{"formula": "vacancy-ordered double perovskite cesium hexachlorohafnate", "xc": "PET-MAD-S 1.6 (machine-learned potential)", "formation enthalpy [eV per atom]": -2.4}
{"formula": "Pb4Se5Sr", "sg": "Immm", "xc": "OFR2", "reciprocal of the direction-averaged inverse hole effective mass [mₑ]": 0.220}